Task: estimate the PBEsol result for CeSbTe (P4/nmm, No. 129).
Answer: computed electronic band gap 0.00 eV